Computed values

At the r2SCAN+DMFT at 600 K with a fixed double counting, paramagnetic, with an assumed rate for phonons level, bcc cobalt (double counting: fixed, bands: r2scan, kelvin: 600) shows a resistivity at 600 K by DMFT of 38 μΩ cm.
At the r2SCAN+DMFT at 600 K with a fixed double counting, paramagnetic, with an assumed rate for phonons level, Fe8Al2Si in R-3m (double counting: fixed, bands: r2scan, kelvin: 600) shows a resistivity at 600 K by DMFT of 176 μΩ cm and a paramagnet's Seebeck coefficient at 600 K by DMFT of -15 μV/K.